DFT results

MoTe₂, 2D sheet, two monolayers stacked with a 180° twist, tellurium over hollow sites
functional: rev-vdW-DF2
remark: doubtful
interlayer separation d (center to center): 7.219 Å